First-principles data

Compound  System  Method  Remark  Result
wurtzite GaN alloyed with Zn and Mo at 25% and 8.33% of the cation sites, respectively  fully relaxed, single Ga₃₂Zn₁₂Mo₄N₄₈ SQS, single domain  HSE06  the same calculation in r2SCAN+rVV10 missed its lab check  piezoelectric coefficient d33 2.7 pm/V; piezoelectric coefficient d31 -1.2 pm/V; piezoelectric coefficient d15 -2.2 pm/V; d33,f of a substrate-clamped film along the c axis 1.99 pm/V
HfO₂ in the polar orthorhombic Pca2_1 structure with Al replacing 6.25% and Si replacing 3.12% of the cations, charge-balanced by vacancies on 1.56% of the O sites  zero external stress, one Hf₂₉Al₂SiO₆₃ SQS supercell, one domain, index 1 for the long axis and 3 for the polar axis, pointing along P relative to fluorite  r2SCAN  not checked against measurements; uncertain, as one strain is very soft  piezoelectric coefficient d33 -3.0 pm/V; piezoelectric coefficient d31 -6.8 pm/V; piezoelectric coefficient d32 -0.6 pm/V; piezoelectric coefficient d15 -29.7 pm/V; piezoelectric coefficient d24 10.7 pm/V
wurtzite GaN in which Be replaces 12.5% of the cations and 4.17% of the N sites are left vacant for charge compensation  fully relaxed, single Ga₄₂Be₆N₄₆ SQS, single domain  LDA  the same calculation in r2SCAN+rVV10 missed its lab check  piezoelectric coefficient d33 2.8 pm/V; piezoelectric coefficient d31 -1.5 pm/V; piezoelectric coefficient d15 -3.4 pm/V; d33,f of a substrate-clamped film along the c axis 2.05 pm/V
B4 ZnO with 2.08% S occupancy of the anion site  unstrained single-domain Zn₄₈O₄₇S supercell  LDA  the same calculation in r2SCAN+rVV10 missed its lab check  piezoelectric coefficient d33 11.5 pm/V; piezoelectric coefficient d31 -5.8 pm/V; piezoelectric coefficient d15 -13.9 pm/V; d33,f of a substrate-clamped film along the c axis 5.49 pm/V
wurtzite BeO with Zn on 4.17% of the cation sites  stress-free, one quasi-random Be46Zn2O48 cell, single domain  r2SCAN  not checked against measurements  piezoelectric coefficient d33 0.8 pm/V; piezoelectric coefficient d31 -0.4 pm/V; piezoelectric coefficient d15 -0.4 pm/V; d33,f of a substrate-clamped film along the c axis 0.60 pm/V
wurtzite GaN with substitutional Be (8.33% of cations) and substitutional O (8.33% of anions)  fully relaxed, single Ga₄₄Be₄N₄₄O₄ SQS, single domain  r²SCAN+rVV10  this method missed its lab check  piezoelectric coefficient d33 2.7 pm/V; piezoelectric coefficient d31 -0.6 pm/V; piezoelectric coefficient d15 -1.3 pm/V; d33,f of a substrate-clamped film along the c axis 2.41 pm/V
polar orthorhombic (Pca21) ZrO2 with Sn on 12.5% of the cation sites  stress-free, one quasi-random Zr28Sn4O64 cell, single domain, axis 1 the long one and 3 along the polarization as counted from fluorite  PBEsol  not checked against measurements  piezoelectric coefficient d33 -4.4 pm/V; piezoelectric coefficient d31 -9.1 pm/V; piezoelectric coefficient d32 -2.2 pm/V; piezoelectric coefficient d15 -5.8 pm/V; piezoelectric coefficient d24 6.4 pm/V; d33,f of a substrate-clamped film along the c axis -6.86 pm/V
wurtzite-type ZnO with calcium substituted on 41.7% of the cation sites  fully relaxed, single Zn₂₈Ca₂₀O₄₈ SQS, single domain  r2SCAN  the same calculation in r2SCAN+rVV10 missed its lab check; uncertain, as one strain is very soft  piezoelectric coefficient d33 111.4 pm/V; piezoelectric coefficient d31 -42.6 pm/V; piezoelectric coefficient d15 -8.6 pm/V